Calculated properties

| formula | space group | functional | result |
|---|---|---|---|
| rhombohedral CoPd3S(10-11) surface | R-3c, No. 167 | DFT (r2SCAN) | work function 4.86 eV |
| tetragonal Ca3Sb | P42/n, No. 86 | DFT (r2SCAN) | volume 34.2 Å³/atom |
| orthorhombic CoWO3(SeO4) | Pmn21, No. 31 | r2SCAN+U+rVV10 | volume 12.8 Å³/atom |
| cubic MnAuGe | F-43m, No. 216 | DFT (r2SCAN) | net spin moment 1.39 μB per atom |
| monoclinic (H3O)Fe2O(AsF6)3F2 | C2/m, No. 12 | r2SCAN+U+rVV10 | net spin moment 0.00 μB per atom |
| hexagonal Cs2C2(10-11) surface | P-62m, No. 189 | DFT (r2SCAN) | γ_surf 0.21 J/m2 |
| Cr2Te3 | P-31c | r2SCAN with spin-orbit coupling, self-consistent | MCA constant K from self-consistent r2SCAN calculations 0.96 MJ/m³; MCA energy per magnetic atom calculated self-consistently with r²SCAN 0.387 meV |
| trigonal BaTi(BO3)2 | P-31c, No. 163 | r2SCAN+rVV10, harmonic | r2SCAN frequency of the lowest optical mode at Γ (negative values denote imaginary frequencies) 53 cm⁻¹; highest q = 0 phonon frequency from the analytic part of the r2SCAN dynamical matrix 1240 cm⁻¹; lowest cell-doubling phonon frequency (r2SCAN, negative if imaginary) -8 cm⁻¹; highest phonon frequency calculated with r2SCAN 1419 cm⁻¹ |
| orthorhombic SrNb2 | Cmcm, No. 63 | DFT (r2SCAN) | volume 31.0 Å³/atom |
| Nb2SiO5 | P63/mmc | DFT (r2SCAN) | net spin moment 0.00 μB per atom |
| orthorhombic Be2As2O7 | Cmmm, No. 65 | DFT (PBEsol) | density 4.45 g/cm³; energy above the lowest-energy combination of other phases 82 meV per atom |
| Ba5Sc2Ru2O13 | Cmcm | DFT (r2SCAN) | largest site-resolved magnetic moment 1.53 Bohr magnetons; magnetic polarization J 0.00 T; magnetic energy difference ΔE = E_other − E_FM (lowest-energy other order) -48 meV per magnetic atom |